Zr2SnS5Se (P3m1), at 3 GPa by r2SCAN+D3(BJ) (remark: without LO-TO splitting) -> highest phonon wavenumber at q = 0 (without LO–TO splitting) 368 cm-1
YZrAl6 intermetallic (P-6m2, #187) by r2SCAN -> V/N 18.2 Å³/atom
AuPt2Zn intermetallic (I-4m2, #119), -3% (001) biaxial strain, out-of-plane dimension fixed by r2SCAN -> mean density of states in a window of roughly ±0.2 eV centred on EF 0.546 states/eV per atom, average electron speed at the Fermi level 4.635 10⁵ m/s, elastic strain energy 39.49 meV/atom, average in-plane normal stress (+ tensile, − compressive) -14.87 GPa
ordered Cd0.5Hg0.25Mg0.25Te (Pmm2, #25) by HISS -> computed energy band gap 1.77 eV